| Formula | Space group | Case | Theory | Remark | Result |
|---|---|---|---|---|---|
| germanium (Ge) | Fd-3m, no. 227 | ordered alloy formed by replacing 1 out of every 2 Ge atoms with Si, neutral GeSi cell of symmetry F-43m, in tension along [111], other stresses relaxed | HSE06 on r2SCAN geometries | on a coarse k-mesh that may miss the band edges | energy gap E<sub>g</sub> at the strain where the r2SCAN stress is largest (top of the filled states to bottom of the empty states, vanishing if the solute adds free electrons or holes) 0.00 eV |
| elementary step cyclo[CH(O)CHCHCHCHCH]* + O* -> cyclo[CCH(O)CHCHCHCH]* + OH* on the Ru(10-11) surface | - | - | rev-vdW-DF2 | not checked against measurements | ΔE<sub>r</sub> (each adsorbed species calculated separately) 0.66 eV |
| amorphous In-Ga-Zn oxide (In:Ga:Zn = 1:1:4) | - | O atom (bonded to 4 Zn; 3.60 Å from the defect) at interstitial H (charge +1; as a hydroxyl; nearest metals Ga at 2.5 Å, Zn at 2.5 Å, Zn at 2.5 Å, Zn at 2.6 Å and Zn at 2.9 Å) | DFT-r2SCAN | not checked against measurements; a learned potential made the glass; without the cell's charged background, about 0.2 eV higher per unit of positive charge; with the core hole its sign may differ | O 1s binding energy shift without final-state effects, relative to the O average in the defect-free film 0.18 eV; O 1s binding energy shift without final-state effects, relative to the same atom in the absence of the defect 0.20 eV |
| amorphous ternary oxide containing indium and gallium in a mole ratio of 1 to 2 | - | In atom (bonded to 5 O; 1.91 Å from the defect) at an O vacancy (charge +2; the missing O was bonded to 1 In and 2 Ga; nearest metals In at 1.9 Å, Ga at 2.0 Å, Ga at 2.1 Å, In at 3.3 Å and In at 3.4 Å) | DFT-r2SCAN | such values missed their lab check, which had only other elements; a learned potential made the glass; includes a lasting rearrangement of the glass; the sign means little, as η is near 1 | C_Q (e²qQ/h) of ¹¹⁵In -305 MHz; EFG asymmetry parameter η 0.95 |
| amorphous In-Ga-Zn-O (In:Ga:Zn = 3:1:2) | - | O atom (neighbours Ga at 1.81 Å (which has 4 O), Zn at 1.87 Å (4 O), In at 2.27 Å (6 O)), defect-free, quenched sample 3, rearranged to a lower form, 1 eV broadening, energy scale calibrated to ZnO's measured peak | r2SCAN with a full core hole | not checked against measurements; a learned potential made the glass | maximum cross-section σ<sub>max</sub> of the 1st of 2 O K-edge absorption peaks 0.92 Mb; O K-edge absorption cross section at the 2nd of 2 peaks 0.54 Mb |
| cobalt monosilicide (CoSi) | P2<sub>1</sub>3, no. 198 | substrate-free layer, 0.66 nm thick, parallel to the (100) plane, 12 atomic layers, both faces Co/Si-terminated and cut 0.87 Å above the next Co/Si layer | DFT-r2SCAN | magnetic here, unlike the bulk, perhaps spuriously; functionals differ widely on its moments | N(E<sub>F</sub>) 0.375 states/(eV atom) |
| gaseous TeMeCl | - | name: chloro(methyl)tellurium | binary-encounter-Bethe (BEB) theory on Hartree-Fock orbitals with an ωB97M-V threshold | not checked against measurements | total cross section for ionization by electron impact at 70 eV 11.2 Å²; total cross section for ionization by electron impact at 100 eV 10.5 Å²; total cross section for ionization by electron impact at 200 eV 7.86 Å²; total cross section for ionization by electron impact at 500 eV 4.41 Å²; total cross section for ionization by electron impact at 1000 eV 2.62 Å² |
| amorphous In-Ga-Zn oxide (In:Ga:Zn = 1:3:6) | - | O atom (bonded to 2 Ga and 1 Zn at 1.84 to 1.90 Å), defect-free, quenched sample 3 | r2SCAN with semicore states | such values missed their lab check; a learned potential made the glass | ¹⁷O NMR quadrupolar coupling parameter C_Q 5.51 MHz |
| polar orthorhombic ZrO<sub>2</sub> (space group 29) with cation-site Ba at 6.25% and compensating O vacancies on 3.12% of the O sublattice | - | (001) film at 0% biaxial strain, one quasi-random Zr30Ba2O62 cell | r2SCAN+rVV10 | - | cell volume normalized per cation site 34.55 Å³; average anion off-centering along the polar direction, relative to the fluorite sites 0.296 angstrom; mean of the two in-plane normal stresses (positive in tension) 0.0 GPa |
| layered hexagonal phase of AlN with a scandium cation fraction of 12.5%, constrained to stay flat | - | stress-free, one quasi-random Al42Sc6N48 cell | DFT-PBEsol | - | a-axis lattice constant 3.354 angstrom; c-axis length 4.183 angstrom |
| HfO<sub>2</sub>/SiO<sub>2</sub> on a (001)-oriented silicon substrate | - | O atom (bonded to 2 Si at 1.59 to 1.67 Å with an angle of 138°; 1.6 Å from the defect's centre; 0.1 Å into the Si from the Si/SiO2 interface at the channel's lower face) at a Si dangling bond (backed by two Si and one O) (charge +1; 1.0 Å into the Si from the Si/SiO2 interface at the channel's lower face) in a stack | HSE06 ΔSCF | atoms' shifts narrowly missed their lab check; one small model of the interface; includes this model's interface dipole | ΔE<sub>B</sub>(O 1s) relative to the average inside the defect-free amorphous SiO<sub>2</sub> on the upper channel surface -0.47 eV |
| hydroxylated α-Al2O3(0001), with 15.3 bridging OH per nm² | - | band of the bend of CH bonded to two C (mixed with the bend of CH bonded to two C and Hf; the 7th highest in wavenumber of 7 such; 2 modes per cell) at the reacting site after the step O-H* + Hf(MeCp)2Me(OMe) → O-Hf(MeCp)2(OMe)* + CH4, 1.4 nm² cell | DFT-PBEsol | such values missed their lab check in r2SCAN+rVV10; the product may have lower forms | harmonic vibrational frequency (intensity-weighted average) 727 cm^-1 |
| Al<sub>0.67</sub>Sc<sub>0.33</sub>N (wurtzite), Y content 2.08% of cation sites | - | stress-free, one quasi-random Al31Sc16YN48 cell, uniform polarization reversal through the layered hexagonal structure | r2SCAN+rVV10 | this method missed its lab check; real films switch at far lower fields | homogeneous-switching coercive field from the path's steepest slope, forward 12.5 MV/cm; backward intrinsic coercive field (maximum-slope estimate from the switching path) 12.8 MV/cm |
| a regular Al-O bond near the interface of Al2O3 on GaN(0001) | - | 1.6 Å into the amorphous Al2O3 from interface 1, the Ga face, (0001), of GaN against Al2O3, total charge 0, reaction: Al-O + H2O → Al-OH + H-O | DFT-r2SCAN | one path at one site in one model; the bonds that change differ from those named; a higher saddle may be missing; more than one step, with one saddle converged; only H's modes are counted; not checked against measurements | zero-point energy contribution to the forward reaction barrier for hydrogen (¹H) -0.057 eV; zero-point energy of the transition state minus that of the reactant state, with deuterium -0.040 eV; ZPVE correction to the reverse reaction barrier with H -0.023 eV; zero-point shift of the backward barrier, ²H -0.016 eV; zero-point energy correction to the reaction energy, with hydrogen -0.033 eV; zero-point vibrational energy (ZPVE) correction to the energy of reaction, deuterium case -0.024 eV |
| w-aluminum nitride | - | substitutional chlorine impurity at the nitrogen site (Cl<sub>N</sub>), neutral, Cl relaxed off the site, 1e20 defects/cm³, averaged over directions | r2SCAN + T-matrix and Boltzmann transport | this method missed its lab check; the change in the bonds probably reaches beyond the atoms calculated | phononic thermal conductivity k<sub>ph</sub> at 200 K 129 W/m·K; phononic thermal conductivity k<sub>ph</sub> at 400 K 80.1 W/m·K; phononic thermal conductivity k<sub>ph</sub> at 600 K 61.4 W/m·K |
| amorphous SiO2 with 4.1 OH per nm² | - | O atom (bonded to C and Hf, and to Si of the surface) of intact adsorbed Hf(OMe)4, coverage 0.69 per nm² | PBEsol ΔSCF on r2SCAN+rVV10 geometries | its lab check passed, but had no case like this; one small patch, and a learned potential made the glass; the surface is metastable, as it has a lower form | O 1s XPS peak position on a binding-energy scale zeroed at the adsorbate-free surface's vacuum level and calibrated with one measured line 538.09 eV; O 1s binding energy shift relative to the substrate peak -0.07 eV |
| amorphous In-Ga-Zn-O (In:Ga:Zn = 4:1:1) | - | In atom (bonded to 5 O; to 6 O without the defect; 2.44 Å from the defect) at an O vacancy (charge +2; the missing O was bonded to 3 In and 1 Zn; nearest metals In at 2.4 Å, In at 2.4 Å, In at 2.5 Å, Zn at 2.5 Å and Zn at 3.2 Å) | HSE06 on r2SCAN geometries | such values missed their lab check, which had only other elements; a learned potential made the glass | C_Q (e²qQ/h) of ¹¹⁵In -109 MHz |
| hydroxylated monoclinic HfO<sub>2</sub>(-111) surface (2.3 terminal OH/nm², 2.3 bridging OH/nm²) | - | surface Hf atom (bonded to 6 O, and to C of the adsorbate; 1.5 Å below the adsorbate-free surface's top heavy atom) beside intact adsorbed InMe3, coverage 0.76 per nm² | PBEsol ΔSCF on r2SCAN+rVV10 geometries | its lab check passed, but had no case like this; its calibration, in a metal, may not carry over; less sure for a transition metal in a compound | Hf 4f7/2 XPS peak position on a binding-energy scale zeroed at the adsorbate-free surface's vacuum level and calibrated with one measured line 20.93 eV |
| amorphous In-Ga-Zn-O (In:Ga:Zn = 10:1:1) | - | In atom (bonded to 5 O; 2.98 Å from the defect) at an O vacancy (charge 0; the missing O was bonded to 3 In; nearest metals In at 1.5 Å, In at 1.9 Å, In at 2.6 Å, In at 3.0 Å and In at 3.5 Å) | DFT-r2SCAN | such values missed their lab check, which had only other elements; a learned potential made the glass | C_Q (e²qQ/h) of ¹¹⁵In 232 MHz; EFG asymmetry parameter η 0.32 |
| YIr<sub>3</sub>B<sub>2</sub> | P6/mmm, no. 191 | r2SCAN structure | HSE06 + Boltzmann transport with a constant relaxation time | the same calculation in r2SCAN missed its lab check on Hall coefficients for a constant mean free path; so anisotropic that a polycrystal's value can lie far from the mean | weak-field ordinary Hall coefficient at 295 K with the magnetic field along the a axis 4.25 ×10⁻¹⁰ m³/C; low-field ordinary R<sub>H</sub> (295 K, H ∥ c) -1.25 ×10⁻¹⁰ m³/C; directional mean of the ordinary Hall coefficient for ω<sub>cτ</sub> ≪ 1 at 295 K (R<sub>H</sub> < 0 for electrons) 2.42 ×10⁻¹⁰ m³/C |
| rutile TiO2 with 2 Al for Ti and 1 O vacancy in 16 formula units | - | lowest arrangement found, (100) film at 0% biaxial strain, space group Fmm2, the ideal rutile cell's axes | PBEsol on r2SCAN+rVV10 geometries | not checked against measurements; functionals give different space groups | site-averaged aa component of the O Born effective charge tensor -2.73 e; mean O BEC along b -2.73 e; avg. O Born effective charge (BEC, cc component) -3.44 e |
| monoclinic ZrO2 | P21/c | As on O's site, charge -1, on the O site with 3 Zr at 2.05 to 2.16 Å, atom: O with 3 Zr at 2.09 to 2.20 Å and 1 O at 2.67 Å, 2.7 Å from the defect | r2SCAN ΔSCF | such values missed their lab check | ΔE<sub>B</sub>(O 1s) relative to the same site in the perfect lattice -0.65 eV; O 1s XPS chemical shift vs. the mean of all oxygen sites in the defect-free crystal -0.88 eV; initial-state O 1s binding-energy shift with respect to the corresponding site in the pristine crystal -0.43 eV; final-state contribution to the O 1s core-level shift relative to the same site in the perfect crystal -0.22 eV |
| gaseous WF5(SMe)⁻ | - | doublet, anion of: pentafluoro(methanethiolato)tungsten | ωB97X-D3(BJ) | - | highest Hirshfeld atomic spin density on any F atom 0.05; Hirshfeld spin population on the methanethiolato ligand 0.04 |
| gas-phase ion-pair formation e⁻ + SnMe2(NH2) → SnMe2⁺ + NH2⁻ + e⁻ | - | - | B2GP-PLYP-D3(BJ)//ωB97X-D3(BJ) | not checked against measurements | thermochemical reaction threshold ΔE(0 K) 9.07 eV |